ordered CdS₀.₅Se₀.₅ in Cm, Cm ordered phase, 44% dissimilar pairs by PET-OMAD-S (machine-learned potential) => V/N 26.4 Å3/atom
PbCdS₂ in P3m1, pressurized to 1.5 GPa by CHGNet 0.3.0 (machine-learned potential) => V/N 28.7 Å3/atom
Ca₃SnBr₈ in P3m1 by LDA => V/N 30.1 Å3/atom
RuMoSi₄ in Cmme by GGA-PBE => V/N 13.5 Å3/atom